When a WSe₂ stack of 6 layers with layer stacking AbA BcB CaC AbA CaC BcB, sites lettered from the bottom (site order: bottom to top, uppercase = anion) is calculated with LDA (remark: not checked against measurements), the interlayer gap d between layers 1 and 2 from the bottom, measured between facing atomic planes is 3.077 Å, the interlayer gap d between layers 2 and 3 from the bottom, measured between facing atomic planes is 3.086 Å, the interlayer gap d between layers 3 and 4 from the bottom, measured between facing atomic planes is 3.088 Å, the interlayer gap d between layers 4 and 5 from the bottom, measured between facing atomic planes is 3.086 Å and the interlayer gap d between layers 5 and 6 from the bottom, measured between facing atomic planes is 3.077 Å.